Within r2SCAN+rVV10, K2PtSeS in Imm2 is found to have a formation energy of -1.08 eV/atom.
Hf6ON2 in P-31m was studied in r2SCAN, where its formation energy equals -1.52 eV/atom.
NiTa2Te2O10 in P-1 was studied in r2SCAN+U, where its formation energy equals -2.13 eV/atom.
Ni12Cu3Zn in P4/mmm was studied in r2SCAN, where its formation energy equals 0.01 eV/atom.
Within r2SCAN, Ti2CrCo in Fm-3m is found to have a formation energy of -0.10 eV/atom.
Within r2SCAN+U, CuMn2(PO4)3 in P-1 is found to have a formation energy of -2.09 eV/atom.
La2Ir3Sn5 in Cmc21 was studied in r2SCAN, where its formation energy equals -0.70 eV/atom.
Within r2SCAN+rVV10, Pb2As2Po5 in P-3m1 is found to have a formation energy of -0.07 eV/atom.
Within r2SCAN, CaCuScTeSe2 in Cmcm is found to have a formation energy of -1.49 eV/atom.
La6AuTe2 in P-62m was studied in r2SCAN+rVV10, where its formation energy equals -1.01 eV/atom.
Na3LaU2N6 in C2/m was studied in r2SCAN, where its formation energy equals -1.17 eV/atom.
Within r2SCAN+rVV10, GdTeCl in P4/nmm is found to have a formation energy of -2.11 eV/atom.